r²SCAN+rVV10 gives a (120)-oriented surface of InAl3As4 (indium aluminum arsenide) [#31] a surface energy of 0.82 J/m².